According to r²SCAN on r²SCAN+rVV10 geometries, the reaction Si-O + HF → Si-F + H-O of one molecule with one Si-O bond in porous organosilicate glass (SiCOH) with two methyl groups to three Si (modelled as Si27C18O45H54) (at one 1.62 Å bond picked as typical, with the attacked Si bonded to 3 O and 1 C, and the leaving O to 2 Si at an angle of 141° to the bond) (remark: not checked against measurements; the glass is a bond-switching model) has a pre-reactive complex energy relative to the separated reactants (free molecule and empty glass) of -0.36 eV.

At the r²SCAN on r²SCAN+rVV10 geometries level, the reaction P=O + H2O → P(OH)-OH of one molecule with one P=O bond in phosphosilicate glass with one P to eight Si (modelled as Si32P4O74) (at one 1.45 Å bond picked for a low transition state, with the attacked P bonded to 4 O, and the double bond's O to 1 P) (remark: not checked against measurements; the glass is a bond-switching model) shows a pre-reactive complex energy relative to the separated reactants (free molecule and empty glass) of -0.37 eV.

At the r²SCAN on r²SCAN+rVV10 geometries level, the reaction Si-CH3 + NH3 → Si-NH2 + CH4 of one molecule with one Si-CH3 bond in amorphous hydrogenated silicon carbide (a-SiC:H) containing 42 at.% hydrogen (Si40C44H60 model) (at one 1.87 Å bond picked for a low transition state, with the attacked Si bonded to 1 H and 3 C, and the leaving C to 3 H and 1 Si at angles of 107°, 112° and 114° to the bond) (remark: not checked against measurements; the glass is a bond-switching model) shows a pre-reactive complex energy relative to the separated reactants (free molecule and empty glass) of 0.18 eV.

According to r²SCAN on r²SCAN+rVV10 geometries, the reaction Si-CH3 + HCl → Si-Cl + CH4 of one molecule with one Si-CH3 bond in hydrogenated amorphous silicon carbonitride (SiCN:H) with 39% H (modelled as Si36N22C28H54) (at one 1.87 Å bond picked for a low transition state, with the attacked Si bonded to 1 N and 3 C, and the leaving C to 3 H and 1 Si at angles of 111°, 111° and 112° to the bond) (remark: not checked against measurements; the glass is a bond-switching model) has a pre-reactive complex energy relative to the separated reactants (free molecule and empty glass) of -0.02 eV.